Task: estimate the HSE06@PBE result for a two-dimensional structure of ordered In₀.₅Ga₀.₅S₀.₅Se₀.₅ [R3m, rhombohedral] (3L) (remark: doubtful).
Answer: electron affinity (EA) 4.5 eV